Calculated properties

## Cu2CdSnSe2Te2 in Fmm2
r2SCAN results
average DOS within approximately ±0.4 eV of the Fermi level: 0.122 states/eV per atom

## C54 TiSi2 in Fddd, K substituting for Ti, 12.5% K
PBEsol results
average DOS within approximately ±0.4 eV of the Fermi level: 0.446 states/eV per atom

## WSi4C5 in R3m, P substitutional on C (PC) (site 1 of 5), P doping level: 6.67%
GFN1-xTB (tight binding) results
remark: doubtful: this method may have relaxed the cell to another structure than the given one
average DOS within approximately ±0.4 eV of the Fermi level: 0.156 states/eV per atom

## cobalt nickel boride (CoNiB2) in Pm
r2SCAN results
average DOS within approximately ±0.4 eV of the Fermi level: 0.446 states/eV per atom
ΔE_mix vs. Cmcm NiB and Cmcm CoB: 6.734 meV atom⁻¹

## Zr3NbC2N2 in P-6m2, Sb substitutional on Nb (SbNb), 1/4 substitution
HISS results
average DOS within approximately ±0.4 eV of the Fermi level: 0.246 states/eV per atom

## hafnium vanadium antimonide (Hf6VSb2) in P31m, neutral vanadium-on-Sb antisite defect, 27-atom host supercell
optB88-vdW results
average DOS within approximately ±0.4 eV of the Fermi level: 0.892 states/eV per atom

## intermetallic Ag4Cu in I4/mmm, neutral vacancy on the Ag sublattice (VAg) (next to 8 Ag and 4 Cu), 25-atom host supercell
HSE06 results
average DOS within approximately ±0.4 eV of the Fermi level: 0.231 states/eV per atom

## NiCu5Al2 in Fddd, Hg substituting for Al, 1 in 8
r2SCAN+SOC results
average DOS within approximately ±0.4 eV of the Fermi level: 0.363 states/eV per atom

## barium lanthanum sulfide (Ba5La3S8) in R-3m
HSE06 results
average DOS within approximately ±0.4 eV of the Fermi level: 0.279 states/eV per atom

## ZrPd2 in I4/mmm, neutral Zr vacancy, 27-atom cell
HSE06 results
average DOS within approximately ±0.4 eV of the Fermi level: 0.470 states/eV per atom

## hafnium zirconium titanium nitride (HfZr5TiN7) in Cm, O substitutional on N (ON) (site 6 of 7), 1/21 substitution
r2SCAN results
average DOS within approximately ±0.4 eV of the Fermi level: 0.341 states/eV per atom

## intermetallic MgLaCu in P-62m
vdW-DF-cx results
average DOS within approximately ±0.4 eV of the Fermi level: 0.900 states/eV per atom

## intermetallic Y5ScCu4 in P4/mmm, neutral Sc-on-Cu antisite defect (ScCu) (site 1 of 2), 40-atom host supercell
r2SCAN results
average DOS within approximately ±0.4 eV of the Fermi level: 0.946 states/eV per atom

## intermetallic ZrTi3Au4 in P4mm
r2SCAN+SOC results
average DOS within approximately ±0.4 eV of the Fermi level: 0.554 states/eV per atom

## intermetallic Pt12NbAl17 in P-31m
BLYP results
average DOS within approximately ±0.4 eV of the Fermi level: 0.284 states/eV per atom

## Ni4Cu3Al7 in Amm2, Ge substituting for Al (site 2 of 7), 7.14% Ge
HSE06 results
average DOS within approximately ±0.4 eV of the Fermi level: 0.202 states/eV per atom

## intermetallic Ti3TaRu4 in P4/mmm, neutral Ta-on-Ru antisite defect (TaRu) (8-fold site), 32-atom host supercell
r2SCAN results
average DOS within approximately ±0.4 eV of the Fermi level: 0.401 states/eV per atom

## GaAl6P3As4 in C2/m, Be substitutional on Al (BeAl) (next to 5 As and 1 P), 1/18 substitution
r2SCAN results
average DOS within approximately ±0.4 eV of the Fermi level: 0.347 states/eV per atom

## chromium silver zinc selenide (Cr4AgZnSe8) in I-4m2, Br substitutional on Se (BrSe) (next to 1 Ag and 3 Cr), 1/16 substitution
HSE06 results
average DOS within approximately ±0.4 eV of the Fermi level: 0.175 states/eV per atom
DOS spin polarization near E_F: 47.36 %
total spin moment m_s of the cell: 23.08 μ_B
largest atomic spin magnetic moment: 3.151 μ_B

## intermetallic Mg3HfZr12 in P4/mmm, Ca substitutional on Mg (CaMg) (site 1 of 2), 1/6 substitution
r2SCAN results
average DOS within approximately ±0.4 eV of the Fermi level: 1.115 states/eV per atom

## T′-phase La2CuO4, Mo substitutional on La (MoLa), 1/10 substitution
HSE06 results
average DOS within approximately ±0.4 eV of the Fermi level: 0.047 states/eV per atom
DOS spin polarization near E_F: -92.01 %
total spin moment m_s of the cell: 2 μ_B

## Ta3TiC2Sn2 in P3m1
v2-sregTM results
average DOS within approximately ±0.4 eV of the Fermi level: 0.479 states/eV per atom

## WMoGe2Si2 in Amm2, neutral Ge-on-Si antisite defect (GeSi) (next to 3 Ge, 3 Mo, 2 Si and 2 W), 36-atom host supercell
HSE06 results
average DOS within approximately ±0.4 eV of the Fermi level: 0.091 states/eV per atom

## AlB2-type YB2 in P6/mmm, Re substituting for Y, 1 in 18
PBEsol+SOC results
average DOS within approximately ±0.4 eV of the Fermi level: 0.306 states/eV per atom